We ran r²SCAN on Al₅CuCo (Cm) and found that its ⟨d⟩ from the Cu site to its 12 NNs is 2.717 angstrom.

We ran r²SCAN on AlBAs₂ (P4̄m2) (-2% biaxial strain in the (100) plane) and found that its unit-cell edge length c is 10.55 angstrom, its density ρ is 4.449 g/cc, its mean nearest-neighbour (NN) spacing is 2.216 angstrom, its distance from arsenic to the closest atom in its first coordination shell is 2.121 angstrom, its longest As bond length in the first coordination shell is 2.385 angstrom and its strain component in the direction normal to (100) is 1.043 %.

We ran LC-ωPBE on Cs₃OI (Pm3̄m) and found that its calculated direct gap E_g,dir is 6.556 eV.

We ran GAM on Cu2GaAlSeS3 (P1) and found that its CBM effective mass is 0.21 m_0.

When Ca2PtPd (Fm-3m) is calculated with HSE (remark: without LO-TO splitting), the highest phonon wavenumber at q = 0 (without LO–TO splitting) is 222 cm^-1.

We ran HSE on SnIn₂MgN₄ (I4̄2m) and found that its CBM effective mass is 0.13 m_0.

When SrGaH5 (P21) (on the lattice of BaGaH5) is calculated with r²SCAN, the total (electronic + ionic) dielectric constant is 18.

When RuSrP (P4/nmm) is calculated with MACE-MPA-0 (machine-learned potential) (remark: without LO-TO splitting), the highest phonon wavenumber at q = 0 (without LO–TO splitting) is 295 cm^-1.